DFT results

At the HSE06 level, AsNO (P3_2) shows a calculated min. direct gap of 4.224 eV.